{"compound": "amorphous Al2O3 with 7.2 OH per nm²", "system": "MoCl5 adsorbed on a full inhibitor layer of dichlorodimethylsilane (bound by SiMe2Cl2 + H* → SiC2H6Cl* + HCl; 3.6 per nm²), 1.11 nm² cell", "method": "transition-state theory on r²SCAN+rVV10", "remark": "not checked against measurements; one patch of a glass that a learned potential made; the slab has a lower form; with estimated vibrations", "log10 of the rate coefficient for molecular desorption in s⁻¹ at 250 °C": 13.0}
{"compound": "pristine Ru(0001)", "system": "tetrakis(dimethylamido)hafnium adsorbed on a full inhibitor layer of butylphosphonic acid (bound by BuPO3H2 → PC4H10O3* + ½ H2; 5.7 per nm²), less one molecule per cell,, lateral cell area: 1.57 nm²", "method": "transition-state theory on optB88-vdW//r²SCAN+rVV10", "remark": "not checked against measurements; the reference layer relaxed to a lower form; with estimated vibrations", "log10 of the rate coefficient for molecular desorption in s⁻¹ at 150 °C": 10.2, "log10 of the rate coefficient for molecular desorption in s⁻¹ at 250 °C": 12.0, "log10 of the rate coefficient for molecular desorption in s⁻¹ at 350 °C": 13.1}
{"compound": "amorphous SiO2 with 4.1 OH per 100 Å² of surface", "system": "pentakis(dimethylamido)tantalum adsorbed on a full inhibitor layer of (dimethylamino)trimethylsilane (bound by SiMe3(NMe2) + H* → SiC3H9* + C2H7N; 2.8 per nm²), lateral cell area: 1.45 nm²", "method": "transition-state theory on HSE06-D3(BJ)//r²SCAN+rVV10", "remark": "not checked against measurements; one patch of a glass that a learned potential made; the slab has a lower form; with estimated vibrations", "log10 of the rate coefficient for molecular desorption in s⁻¹ at 150 °C": 12.4}
{"compound": "amorphous HfO2 with 6.7 OH per 100 Å² of surface", "system": "(cyclopentadienyl)tris(dimethylamido)hafnium adsorbed on a full inhibitor layer of hexanethiol (bound by HexSH + OH* → C6H13S* + H2O; 4.2 per nm²), lateral cell area: 1.19 nm²", "method": "transition-state theory on rev-vdW-DF2//r²SCAN+rVV10", "remark": "not checked against measurements; one patch of a glass that a learned potential made; with estimated vibrations", "log10 of the rate coefficient for molecular desorption in s⁻¹ at 150 °C": 12.8}
{"compound": "pristine W(110)", "system": "tetrakis(dimethylamido)hafnium adsorbed on a full inhibitor layer of 3-hexyne (bound by hexyne → C6H9* + ½ H2; 3.4 per nm²), lateral cell area: 1.48 nm²", "method": "transition-state theory on r²SCAN+rVV10", "remark": "not checked against measurements; with estimated vibrations", "log10 of the rate coefficient for molecular desorption in s⁻¹ at 150 °C": 11.6}
{"compound": "bare Cu(111)", "system": "Si2Cl6 adsorbed on a full inhibitor layer of butanethiol (bound by BuSH → C4H9S* + ½ H2; 6.1 per nm²), less one molecule per cell,, 1.48 nm² cell", "method": "transition-state theory on r²SCAN+rVV10", "remark": "not checked against measurements; with estimated vibrations", "log10 of the rate coefficient for molecular desorption in s⁻¹ at 250 °C": 12.7}
{"compound": "2×1-reconstructed Si(100) with both atoms of each dimer terminated by one H apiece", "system": "SnCl4 adsorbed, lateral cell area: 1.18 nm²", "method": "transition-state theory on ωB97M-V//r²SCAN+rVV10", "remark": "not checked against measurements", "log10 of the rate coefficient for molecular desorption in s⁻¹ at 150 °C": 11.3, "log10 of the rate coefficient for molecular desorption in s⁻¹ at 250 °C": 12.2, "log10 of the rate coefficient for molecular desorption in s⁻¹ at 350 °C": 12.8}
{"compound": "hydroxylated m-ZrO2(-111) surface (4.5 bridging OH/nm²)", "system": "tricarbonyl(trimethylenemethane)ruthenium adsorbed on a full inhibitor layer of (dimethylamino)trimethylsilane (bound by SiMe3(NMe2) + H* → SiC3H9* + C2H7N; 3.0 per nm²), lateral cell area: 1.33 nm²", "method": "transition-state theory on optB88-vdW//r²SCAN+rVV10", "remark": "not checked against measurements; with estimated vibrations", "log10 of the rate coefficient for molecular desorption in s⁻¹ at 150 °C": 11.9, "log10 of the rate coefficient for molecular desorption in s⁻¹ at 250 °C": 13.0}
{"compound": "bare TiN(100)", "system": "dicarbonyl(methylcyclopentadienyl)(nitrosyl)molybdenum adsorbed on a full inhibitor layer of acetylacetone (enol) (bound by Hacac → C5H7O2* + ½ H2; 3.4 per nm²), 1.78 nm² cell", "method": "transition-state theory on r²SCAN+rVV10", "remark": "not checked against measurements; its electronic state is in doubt; with estimated vibrations", "log10 of the rate coefficient for molecular desorption in s⁻¹ at 150 °C": 12.7}
{"compound": "a-Si3N4 (F: 4.3 nm⁻², NH: 4.3 nm⁻²)", "system": "(cyclopentadienyl)tris(dimethylamido)hafnium adsorbed, lateral cell area: 1.16 nm²", "method": "transition-state theory on optB88-vdW//r²SCAN+rVV10", "remark": "not checked against measurements; one patch of a glass that a learned potential made; the adsorbed molecule has a nearly broken bond; the slab has a lower form", "log10 of the rate coefficient for molecular desorption in s⁻¹ at 150 °C": 9.7, "log10 of the rate coefficient for molecular desorption in s⁻¹ at 250 °C": 12.1}